| Crystal | Space group | Case | Functional | Remark | Highest-frequency Γ mode without LO–TO splitting [1/cm] | experiment |
|---|---|---|---|---|---|---|
| tetragonal BeO (beryllium oxide) | #136 | uniaxial strain ∥ [110]: -2% | Tersoff (force field) | without LO-TO splitting | 2038 | unstrained BeO (bromellite, P63mc): highest zone-centre phonon = 1097 cm⁻¹ (Raman) |